formula	symmetry	case	theory	remark	result
Mg$_{5}$ZnO$_{6}$	C2/m	magnesium interstitial (Mg$_{i}$)	the study of a defect in DD-RSH-CAM (on r2SCAN's structures)	-	donor level below the CBM (DD-RSH-CAM) 1.00 eV; distance of the deepest charge transition level from the closer band edge, calculated with DD-RSH-CAM 1.33 eV
Ag$_{3}$InGa$_{2}$Se$_{6}$	I$\bar{4}$	copper interstitial defect (Cu$_{i}$)	a hydrogen-like model (on r2SCAN+rVV10's band mass)	a hydrogen-like estimate	donor level below the CBM (DD-RSH-CAM) 0.01 eV; distance of the deepest charge transition level from the closer band edge, calculated with DD-RSH-CAM 0.01 eV
Be2Ge2AsP3	C2	interstitial Na	a hydrogen-like model (on r2SCAN's band mass)	a hydrogen-like estimate	donor level below the CBM (DD-RSH-CAM) 0.04 eV; distance of the deepest charge transition level from the closer band edge, calculated with DD-RSH-CAM 0.04 eV
β-CdP$_{2}$	P4$_{3}$2$_{1}$2	nitrogen interstitial defect (N$_{i}$)	the study of a defect in DD-RSH-CAM (with r2SCAN's lattice and size correction)	-	donor level below the CBM (DD-RSH-CAM) 1.40 eV; E$_{A}$ − E$_{VBM}$ of the defect (DD-RSH-CAM) 1.15 eV; distance of the deepest charge transition level from the closer band edge, calculated with DD-RSH-CAM 1.05 eV
HoSeBr	Pmmn	chlorine interstitial defect (Cl$_{i}$)	the study of a defect in DD-RSH-CAM (with r2SCAN+rVV10's lattice and size correction)	4f levels left out	donor level below the CBM (DD-RSH-CAM) 2.32 eV; E$_{A}$ − E$_{VBM}$ of the defect (DD-RSH-CAM) 1.54 eV; distance of the deepest charge transition level from the closer band edge, calculated with DD-RSH-CAM 1.54 eV
cinnabar HgTe	-	mercury interstitial (Hg$_{i}$)	the study of a defect in DD-RSH-CAM (with r2SCAN+rVV10's lattice and size correction)	-	donor level below the CBM (DD-RSH-CAM) 0.05 eV; distance of the deepest charge transition level from the closer band edge, calculated with DD-RSH-CAM 0.05 eV
GaAl$_{3}$As$_{4}$	P$\bar{4}$3m	sodium interstitial defect (Na$_{i}$)	a hydrogen-like model (on r2SCAN's band mass)	a hydrogen-like estimate	donor level below the CBM (DD-RSH-CAM) 0.02 eV; distance of the deepest charge transition level from the closer band edge, calculated with DD-RSH-CAM 0.02 eV
M'-type YTaO$_{4}$	-	zirconium dopant on a tantalum site (Zr$_{Ta}$)	the study of a defect in DD-RSH-CAM (with r2SCAN's lattice and size correction)	-	donor level below the CBM (DD-RSH-CAM) 5.11 eV; E$_{A}$ − E$_{VBM}$ of the defect (DD-RSH-CAM) 1.96 eV; distance of the deepest charge transition level from the closer band edge, calculated with DD-RSH-CAM 1.96 eV